(101) RbAuS₂ surface in P4/mbm, thickness t = 14.5 Å / optB88-vdW (remark: doubtful: it includes the strain energy of another functional's geometry) / surface energy per unit area 0.74 J m-2
(100) barium chromate surface in I4₁/amd, thickness t = 3.9 Å / hybrid DFT (HSE06) / surface energy per unit area 0.21 J m-2
(110) ordered LaAs₀.₅Sb₀.₅ surface in P4/mmm, thickness t = 12.6 Å / DFT (r2SCAN) / surface energy per unit area 0.54 J m-2
CoAg2Cu3 in P-3m1, (10-10) surface, 4.6 Å film / DFT (r2SCAN) / surface energy per unit area 1.30 J m-2